Relaxed structures from a DFT study of Al on Zn's site at the threading edge (a-type) dislocation in ZnO (P63mc)

They can include metastable forms and reference structures, such as a clean host or a free molecule. Learned potentials proposed many of the starting structures, and made any amorphous part.

The defect in the dipole's cell (AlO340Zn339, charge +1), relaxed in r2SCAN:
680
Lattice="27.3351 0 0 1.646 28.0585 -0.0001 0 0 10.4225" pbc="T T T"
Zn 26.081 11.292 -0.001
Zn 24.518 14.1 0.015
Zn 27.578 14.232 0.008
Zn 22.989 16.966 0.003
Zn 26.032 16.969 0.042
Zn 1.641 17.345 0.005
Zn 21.711 20.16 0.036
Zn 27.269 20.168 0.034
Zn 2.955 20.357 0.011
Zn 28.134 22.944 0.011
Zn 4.175 23.133 -0.001
Zn 22.818 25.489 0.008
Zn 26.244 25.576 0.018
Zn 2.338 25.703 0.003
Zn 19.355 25.727 0.001
Zn 24.911 22.87 0.123
Zn 24.506 19.586 0.267
O 20.791 22.99 1.741
O 15.175 8.835 1.945
O 6.556 8.897 1.939
O 12.321 9.205 1.932
O 9.389 9.279 1.919
O 4.817 11.714 1.948
O 16.895 11.671 1.947
O 7.769 12.012 1.933
O 13.945 11.954 1.936
O 10.877 12.117 1.938
O 15.497 14.748 1.944
O 6.208 14.788 1.949
O 9.3 14.924 1.947
O 12.434 14.908 1.946
O 17.066 17.561 1.948
O 18.743 20.36 1.937
O 19.489 0.233 1.984
O 22.853 0.151 1.986
O 26.245 0.201 1.986
O 2.353 0.349 1.979
O 16.062 0.431 1.973
O 5.806 0.533 1.976
O 12.632 0.63 1.977
O 9.235 0.666 1.978
O 0.601 2.948 1.973
O 21.187 2.909 1.975
O 24.546 2.881 1.975
O 17.809 3.02 1.973
O 4.033 3.096 1.971
O 14.379 3.228 1.974
O 7.491 3.307 1.976
O 10.932 3.455 1.988
O 22.888 5.632 1.968
O 26.215 5.639 1.967
O 2.237 5.731 1.964
O 19.56 5.7 1.966
O 16.199 5.847 1.964
O 5.64 5.907 1.962
O 12.761 6.125 1.975
O 9.112 6.223 1.978
O 24.54 8.439 1.962
O 21.36 8.483 1.96
O 27.721 8.498 1.96
O 18.223 8.623 1.954
O 3.522 8.66 1.954
O 22.978 11.299 1.961
O 26.078 11.308 1.963
O 19.907 11.438 1.954
O 1.808 11.469 1.959
O 24.521 14.127 1.968
O 21.475 14.236 1.957
O 27.551 14.275 1.967
O 3.211 14.539 1.957
O 18.489 14.511 1.952
O 23.017 16.99 1.953
O 25.981 17.071 1.989
O 20.076 17.349 1.967
O 1.612 17.36 1.971
O 4.629 17.582 1.962
O 7.721 17.722 1.956
O 13.996 17.705 1.951
O 10.864 17.762 1.953
O 21.761 20.185 2
O 27.232 20.18 1.991
O 2.931 20.361 1.974
O 6.067 20.484 1.964
O 12.463 20.548 1.956
O 15.636 20.479 1.956
O 9.26 20.55 1.959
O 24.65 22.734 2.04
O 28.084 22.922 2
O 4.161 23.114 1.981
O 17.528 23.135 1.962
O 7.53 23.241 1.971
O 10.871 23.287 1.965
O 14.2 23.251 1.962
O 22.818 25.479 1.994
O 26.206 25.502 2.007
O 2.324 25.669 1.991
O 19.374 25.715 1.977
O 5.77 25.849 1.979
O 15.955 25.903 1.97
O 9.184 25.976 1.973
O 12.568 25.994 1.971
O 24.429 19.986 2.088
Zn 22.859 2.043 2.595
Zn 19.472 2.127 2.594
Zn 26.257 2.092 2.596
Zn 2.353 2.235 2.593
Zn 16.045 2.321 2.588
Zn 5.808 2.421 2.59
Zn 12.607 2.527 2.588
Zn 9.241 2.561 2.59
Zn 0.58 4.827 2.591
Zn 21.208 4.787 2.593
Zn 24.554 4.76 2.593
Zn 17.847 4.899 2.588
Zn 3.976 4.972 2.587
Zn 14.428 5.105 2.588
Zn 7.431 5.182 2.59
Zn 10.926 5.361 2.592
Zn 22.937 7.497 2.598
Zn 26.148 7.505 2.597
Zn 2.006 7.587 2.594
Zn 19.747 7.56 2.594
Zn 5.128 7.722 2.587
Zn 16.622 7.679 2.589
Zn 8.128 7.92 2.584
Zn 13.598 7.858 2.587
Zn 21.396 10.335 2.599
Zn 24.531 10.291 2.603
Zn 27.665 10.35 2.601
Zn 3.404 10.512 2.593
Zn 18.316 10.476 2.591
Zn 6.409 10.744 2.579
Zn 15.309 10.688 2.579
Zn 12.362 11.039 2.594
Zn 9.35 11.101 2.59
Zn 22.96 13.137 2.607
Zn 26.087 13.145 2.611
Zn 1.813 13.317 2.599
Zn 19.883 13.282 2.594
Zn 16.897 13.526 2.582
Zn 4.808 13.567 2.587
Zn 7.799 13.848 2.591
Zn 13.91 13.795 2.587
Zn 10.862 13.95 2.595
Zn 24.52 15.943 2.632
Zn 21.416 16.062 2.606
Zn 27.582 16.11 2.614
Zn 3.213 16.39 2.6
Zn 18.477 16.364 2.589
Zn 6.226 16.634 2.596
Zn 15.477 16.595 2.587
Zn 9.305 16.77 2.596
Zn 12.411 16.753 2.593
Zn 22.97 18.763 2.644
Zn 1.5 19.208 2.614
Zn 20.16 19.206 2.607
Zn 4.545 19.436 2.601
Zn 17.146 19.413 2.587
Zn 7.683 19.577 2.594
Zn 10.86 19.618 2.591
Zn 14.027 19.558 2.59
Zn 23.097 21.565 2.605
Zn 2.511 22.187 2.601
Zn 19.186 22.184 2.555
Zn 5.879 22.342 2.591
Zn 15.835 22.333 2.586
Zn 9.212 22.414 2.588
Zn 12.525 22.411 2.585
Zn 24.513 24.638 2.647
Zn 21.038 24.758 2.564
Zn 27.983 24.798 2.612
Zn 4.096 24.987 2.599
Zn 17.613 25.007 2.587
Zn 7.509 25.115 2.592
Zn 14.236 25.124 2.586
Zn 10.879 25.16 2.589
Zn 22.796 27.39 2.599
Zn 26.208 27.406 2.608
Zn 2.317 27.556 2.601
Zn 19.371 27.598 2.598
Zn 5.771 27.733 2.593
Zn 15.945 27.791 2.587
Zn 9.196 27.86 2.59
Zn 12.569 27.877 2.59
Zn 25.949 18.879 2.677
Zn 26.46 21.903 2.65
Zn 10.83 8.366 2.762
O 5.119 7.722 4.549
O 8.105 7.916 4.536
O 13.601 7.855 4.545
O 6.413 10.745 4.545
O 15.3 10.683 4.547
O 12.338 10.982 4.544
O 9.366 11.056 4.536
O 7.814 13.83 4.549
O 13.892 13.772 4.548
O 10.86 13.926 4.549
O 19.473 2.137 4.583
O 22.861 2.055 4.584
O 26.254 2.103 4.583
O 2.349 2.253 4.58
O 16.049 2.33 4.58
O 5.807 2.438 4.58
O 12.614 2.525 4.584
O 9.239 2.56 4.584
O 0.575 4.841 4.572
O 21.211 4.798 4.574
O 24.553 4.773 4.574
O 17.851 4.911 4.572
O 3.972 4.988 4.57
O 14.431 5.117 4.576
O 7.435 5.199 4.577
O 10.937 5.32 4.593
O 22.937 7.504 4.565
O 26.145 7.513 4.565
O 1.999 7.591 4.559
O 19.751 7.562 4.56
O 16.627 7.68 4.552
O 10.811 8.05 4.6
O 21.392 10.335 4.563
O 24.53 10.294 4.567
O 27.666 10.35 4.565
O 3.408 10.505 4.557
O 18.311 10.471 4.556
O 22.956 13.136 4.569
O 26.089 13.144 4.572
O 1.827 13.304 4.563
O 19.875 13.277 4.558
O 16.886 13.517 4.552
O 4.819 13.56 4.556
O 24.516 15.941 4.585
O 21.426 16.064 4.565
O 27.602 16.086 4.572
O 3.217 16.385 4.569
O 18.48 16.356 4.558
O 6.233 16.624 4.562
O 15.472 16.584 4.555
O 12.408 16.742 4.556
O 9.309 16.759 4.558
O 23.036 18.788 4.58
O 25.976 18.824 4.605
O 1.483 19.208 4.584
O 20.201 19.192 4.573
O 4.538 19.429 4.574
O 17.169 19.406 4.561
O 7.682 19.572 4.567
O 10.863 19.614 4.564
O 14.038 19.553 4.562
O 22.734 21.859 4.575
O 2.487 22.19 4.604
O 19.234 22.175 4.553
O 5.871 22.346 4.583
O 15.862 22.335 4.577
O 9.211 22.419 4.574
O 12.534 22.414 4.571
O 24.51 24.59 4.645
O 21.065 24.774 4.557
O 27.968 24.796 4.609
O 4.086 24.999 4.591
O 17.631 25.007 4.58
O 7.504 25.127 4.581
O 14.244 25.131 4.574
O 10.881 25.169 4.576
O 22.803 27.398 4.597
O 26.204 27.4 4.602
O 2.31 27.568 4.591
O 19.38 27.594 4.591
O 5.766 27.75 4.584
O 15.952 27.795 4.579
O 9.194 27.871 4.58
O 12.571 27.884 4.579
O 26.375 21.908 4.662
Zn 12.725 6.146 5.147
Zn 9.172 6.28 5.135
Zn 22.857 0.182 5.209
Zn 26.248 0.226 5.205
Zn 19.486 0.26 5.2
Zn 2.356 0.377 5.2
Zn 16.059 0.449 5.194
Zn 5.81 0.558 5.196
Zn 12.631 0.64 5.191
Zn 9.234 0.677 5.193
Zn 21.186 2.931 5.198
Zn 24.549 2.905 5.199
Zn 0.604 2.971 5.194
Zn 17.803 3.042 5.191
Zn 4.038 3.121 5.189
Zn 14.374 3.247 5.185
Zn 7.497 3.333 5.185
Zn 10.93 3.439 5.187
Zn 22.888 5.641 5.192
Zn 26.219 5.649 5.191
Zn 2.246 5.738 5.18
Zn 19.554 5.707 5.185
Zn 5.664 5.916 5.16
Zn 16.183 5.854 5.168
Zn 24.54 8.434 5.2
Zn 21.358 8.476 5.197
Zn 27.722 8.49 5.197
Zn 3.521 8.646 5.191
Zn 18.223 8.613 5.191
Zn 15.18 8.827 5.185
Zn 6.54 8.893 5.183
Zn 9.387 9.242 5.189
Zn 12.294 9.155 5.201
Zn 22.972 11.282 5.209
Zn 26.082 11.29 5.212
Zn 1.819 11.449 5.202
Zn 19.896 11.423 5.2
Zn 4.822 11.703 5.19
Zn 16.886 11.658 5.188
Zn 13.927 11.928 5.186
Zn 7.78 11.992 5.187
Zn 10.874 12.097 5.196
Zn 24.52 14.094 5.227
Zn 21.458 14.214 5.211
Zn 27.577 14.237 5.217
Zn 3.23 14.524 5.199
Zn 18.469 14.495 5.192
Zn 15.478 14.729 5.191
Zn 6.225 14.773 5.196
Zn 9.305 14.914 5.198
Zn 12.426 14.896 5.196
Zn 26.025 16.977 5.249
Zn 20.059 17.331 5.199
Zn 1.634 17.35 5.215
Zn 17.054 17.546 5.198
Zn 4.646 17.572 5.209
Zn 7.729 17.716 5.204
Zn 13.989 17.696 5.199
Zn 10.864 17.758 5.201
Zn 21.776 20.159 5.221
Zn 2.941 20.358 5.221
Zn 18.756 20.356 5.205
Zn 6.071 20.487 5.209
Zn 15.643 20.476 5.198
Zn 9.262 20.554 5.203
Zn 12.466 20.55 5.2
Zn 21.024 22.896 5.15
Zn 28.067 22.935 5.25
Zn 4.158 23.13 5.215
Zn 17.574 23.135 5.189
Zn 7.53 23.255 5.203
Zn 10.873 23.299 5.198
Zn 14.21 23.261 5.197
Zn 22.813 25.513 5.213
Zn 26.209 25.516 5.226
Zn 2.326 25.692 5.215
Zn 19.393 25.707 5.188
Zn 5.773 25.873 5.204
Zn 15.957 25.915 5.191
Zn 9.185 25.993 5.198
Zn 12.569 26.008 5.194
Zn 22.999 16.954 5.258
Zn 27.253 20.17 5.259
Zn 24.528 22.692 5.275
Zn 24.491 19.63 5.464
O 12.322 9.205 7.144
O 9.389 9.278 7.13
O 7.77 12.011 7.144
O 13.945 11.954 7.147
O 10.878 12.117 7.149
O 20.987 22.916 7.136
O 19.488 0.238 7.194
O 22.856 0.16 7.201
O 26.246 0.202 7.196
O 2.351 0.346 7.19
O 16.064 0.425 7.188
O 5.806 0.531 7.187
O 12.633 0.627 7.188
O 9.235 0.665 7.189
O 0.602 2.949 7.184
O 21.186 2.912 7.186
O 24.548 2.885 7.187
O 17.807 3.021 7.184
O 4.033 3.095 7.182
O 14.379 3.227 7.186
O 7.491 3.306 7.187
O 10.933 3.454 7.199
O 22.888 5.633 7.179
O 26.216 5.641 7.179
O 2.237 5.731 7.176
O 19.559 5.701 7.177
O 16.198 5.848 7.175
O 5.64 5.906 7.173
O 12.762 6.125 7.186
O 9.112 6.223 7.189
O 24.54 8.439 7.174
O 21.36 8.484 7.171
O 27.721 8.498 7.171
O 18.223 8.625 7.165
O 3.523 8.659 7.165
O 15.175 8.835 7.156
O 6.556 8.896 7.151
O 22.978 11.301 7.173
O 26.078 11.308 7.175
O 19.909 11.442 7.166
O 1.81 11.465 7.169
O 4.818 11.713 7.159
O 16.895 11.67 7.158
O 24.519 14.131 7.181
O 21.481 14.248 7.17
O 27.558 14.263 7.176
O 3.214 14.536 7.168
O 18.488 14.509 7.162
O 15.498 14.748 7.156
O 6.21 14.787 7.16
O 9.301 14.925 7.158
O 12.435 14.909 7.157
O 23.025 17.042 7.204
O 26.002 17.04 7.197
O 20.072 17.34 7.166
O 1.621 17.355 7.182
O 4.635 17.583 7.173
O 17.068 17.561 7.164
O 7.724 17.722 7.167
O 13.998 17.706 7.162
O 10.865 17.763 7.164
O 21.762 20.176 7.173
O 27.258 20.171 7.211
O 2.938 20.358 7.182
O 18.759 20.363 7.173
O 6.071 20.485 7.174
O 12.468 20.548 7.167
O 15.645 20.478 7.163
O 9.263 20.551 7.17
O 28.03 22.903 7.229
O 4.146 23.108 7.195
O 17.577 23.123 7.178
O 7.527 23.239 7.183
O 14.213 23.249 7.177
O 10.874 23.286 7.177
O 22.811 25.505 7.219
O 26.2 25.503 7.221
O 2.314 25.66 7.204
O 19.396 25.694 7.188
O 5.766 25.845 7.19
O 15.961 25.898 7.181
O 9.184 25.974 7.185
O 12.571 25.992 7.182
O 24.513 19.985 7.285
O 24.482 22.718 7.278
Zn 19.241 22.184 7.736
Zn 19.471 2.131 7.803
Zn 22.861 2.051 7.807
Zn 26.259 2.091 7.805
Zn 2.352 2.232 7.803
Zn 16.046 2.318 7.799
Zn 5.808 2.419 7.801
Zn 12.607 2.526 7.799
Zn 9.241 2.56 7.801
Zn 0.58 4.827 7.802
Zn 21.208 4.79 7.803
Zn 24.554 4.763 7.805
Zn 17.846 4.9 7.799
Zn 3.976 4.971 7.798
Zn 14.429 5.104 7.799
Zn 7.431 5.181 7.801
Zn 10.926 5.36 7.803
Zn 22.937 7.499 7.809
Zn 26.148 7.506 7.809
Zn 2.006 7.586 7.805
Zn 19.747 7.561 7.805
Zn 5.129 7.721 7.799
Zn 16.623 7.68 7.8
Zn 8.128 7.919 7.795
Zn 13.598 7.858 7.798
Zn 21.396 10.337 7.81
Zn 24.531 10.292 7.815
Zn 27.665 10.35 7.813
Zn 3.406 10.51 7.804
Zn 18.318 10.479 7.802
Zn 6.411 10.743 7.79
Zn 15.309 10.687 7.79
Zn 12.363 11.039 7.805
Zn 9.351 11.101 7.801
Zn 22.959 13.139 7.819
Zn 26.085 13.147 7.822
Zn 1.819 13.31 7.81
Zn 19.888 13.288 7.804
Zn 16.898 13.525 7.793
Zn 4.811 13.565 7.798
Zn 7.801 13.848 7.802
Zn 13.91 13.795 7.798
Zn 10.863 13.951 7.807
Zn 24.518 15.95 7.839
Zn 21.428 16.081 7.813
Zn 27.6 16.095 7.826
Zn 3.222 16.387 7.81
Zn 18.479 16.361 7.801
Zn 6.231 16.634 7.807
Zn 15.477 16.596 7.799
Zn 9.308 16.771 7.807
Zn 12.413 16.755 7.804
Zn 1.515 19.202 7.83
Zn 20.185 19.188 7.804
Zn 4.55 19.437 7.811
Zn 17.154 19.413 7.795
Zn 7.686 19.578 7.805
Zn 10.864 19.619 7.802
Zn 14.034 19.561 7.799
Zn 22.652 21.876 7.808
Zn 26.312 21.853 7.768
Zn 2.476 22.18 7.792
Zn 5.871 22.342 7.798
Zn 15.859 22.332 7.78
Zn 9.212 22.415 7.798
Zn 12.532 22.411 7.794
Zn 24.51 24.622 7.81
Zn 21.051 24.775 7.767
Zn 27.968 24.78 7.819
Zn 4.09 24.982 7.808
Zn 17.621 25.003 7.784
Zn 7.507 25.113 7.802
Zn 14.239 25.122 7.796
Zn 10.88 25.159 7.8
Zn 22.799 27.409 7.81
Zn 26.209 27.405 7.808
Zn 2.314 27.55 7.809
Zn 19.375 27.59 7.793
Zn 5.769 27.73 7.803
Zn 15.945 27.787 7.797
Zn 9.196 27.858 7.801
Zn 12.569 27.875 7.801
Zn 25.975 18.849 7.869
Zn 23.041 18.861 7.863
Zn 10.83 8.366 7.974
O 8.105 7.916 9.748
O 9.367 11.055 9.747
O 19.473 2.132 9.794
O 22.853 2.051 9.797
O 26.255 2.114 9.793
O 2.35 2.257 9.79
O 16.052 2.329 9.79
O 5.807 2.439 9.791
O 12.614 2.526 9.794
O 9.239 2.561 9.795
O 0.575 4.845 9.783
O 21.209 4.798 9.785
O 24.55 4.772 9.786
O 17.852 4.91 9.783
O 3.972 4.989 9.781
O 14.431 5.116 9.787
O 7.436 5.199 9.789
O 10.938 5.32 9.804
O 22.936 7.504 9.776
O 26.143 7.513 9.776
O 1.999 7.593 9.77
O 19.751 7.563 9.771
O 5.119 7.722 9.76
O 16.627 7.679 9.763
O 13.601 7.855 9.757
O 10.811 8.05 9.812
O 21.392 10.336 9.774
O 24.529 10.295 9.778
O 27.665 10.35 9.776
O 3.409 10.504 9.769
O 18.311 10.471 9.767
O 6.414 10.745 9.756
O 15.3 10.683 9.759
O 12.338 10.982 9.756
O 22.955 13.139 9.78
O 26.087 13.147 9.784
O 1.829 13.302 9.775
O 19.874 13.277 9.768
O 16.883 13.515 9.763
O 4.82 13.559 9.767
O 7.815 13.829 9.76
O 13.893 13.773 9.76
O 10.86 13.926 9.76
O 24.517 15.949 9.794
O 21.413 16.065 9.773
O 27.607 16.083 9.787
O 3.222 16.382 9.779
O 18.468 16.352 9.771
O 6.237 16.622 9.773
O 15.471 16.588 9.767
O 12.407 16.741 9.767
O 9.31 16.758 9.769
O 23.012 18.834 9.811
O 25.985 18.82 9.817
O 1.497 19.204 9.801
O 20.165 19.173 9.775
O 4.547 19.426 9.786
O 17.162 19.422 9.77
O 7.685 19.571 9.779
O 10.863 19.613 9.774
O 14.035 19.553 9.772
O 26.449 21.91 9.817
O 22.231 21.956 9.802
O 2.519 22.184 9.8
O 19.286 22.248 9.798
O 5.881 22.345 9.791
O 15.863 22.333 9.775
O 9.215 22.418 9.784
O 12.534 22.413 9.78
O 24.538 24.626 9.835
O 21.025 24.651 9.82
O 27.977 24.807 9.822
O 4.091 25.002 9.801
O 17.621 25.011 9.779
O 7.507 25.128 9.791
O 14.242 25.131 9.785
O 10.881 25.17 9.787
O 22.786 27.365 9.812
O 26.206 27.432 9.806
O 2.312 27.577 9.801
O 19.385 27.585 9.79
O 5.768 27.753 9.794
O 15.952 27.798 9.789
O 9.194 27.872 9.791
O 12.572 27.885 9.79
Zn 9.173 6.281 10.346
Zn 22.843 0.178 10.42
Zn 26.256 0.243 10.418
Zn 19.483 0.259 10.417
Zn 2.36 0.382 10.411
Zn 16.061 0.45 10.404
Zn 5.811 0.56 10.407
Zn 12.631 0.641 10.403
Zn 9.235 0.678 10.404
Zn 21.182 2.933 10.41
Zn 24.544 2.903 10.409
Zn 0.606 2.976 10.406
Zn 17.804 3.042 10.403
Zn 4.039 3.122 10.4
Zn 14.375 3.247 10.396
Zn 7.498 3.334 10.396
Zn 10.931 3.439 10.399
Zn 22.886 5.642 10.404
Zn 26.217 5.649 10.402
Zn 2.246 5.739 10.391
Zn 19.553 5.709 10.397
Zn 5.664 5.916 10.371
Zn 16.183 5.854 10.38
Zn 12.725 6.146 10.358
Zn 24.539 8.434 10.412
Zn 21.358 8.477 10.409
Zn 27.721 8.49 10.408
Zn 3.521 8.646 10.402
Zn 18.223 8.613 10.402
Zn 15.18 8.826 10.396
Zn 6.54 8.893 10.394
Zn 9.387 9.242 10.401
Zn 12.295 9.155 10.412
Zn 22.972 11.285 10.421
Zn 1.819 11.447 10.414
Zn 19.895 11.424 10.41
Zn 4.823 11.702 10.402
Zn 16.885 11.657 10.399
Zn 13.927 11.928 10.397
Zn 7.78 11.991 10.398
Zn 10.875 12.097 10.407
Zn 21.456 14.216 10.421
Zn 3.232 14.522 10.411
Zn 18.466 14.491 10.404
Zn 15.478 14.732 10.401
Zn 6.226 14.771 10.408
Zn 9.306 14.913 10.409
Zn 12.426 14.896 10.407
Zn 20.044 17.322 10.421
Zn 4.65 17.569 10.42
Zn 17.052 17.556 10.405
Zn 7.731 17.715 10.415
Zn 13.986 17.698 10.411
Zn 10.863 17.758 10.412
Zn 18.75 20.363 10.404
Zn 6.077 20.487 10.421
Zn 15.633 20.48 10.414
Zn 9.264 20.555 10.415
Zn 12.463 20.551 10.412
Al 20.867 22.947 10.397
Zn 17.535 23.156 10.414
Zn 7.535 23.257 10.414
Zn 10.875 23.3 10.408
Zn 14.208 23.261 10.405
Zn 5.777 25.876 10.415
Zn 15.949 25.922 10.405
Zn 9.187 25.994 10.409
Zn 12.568 26.009 10.406
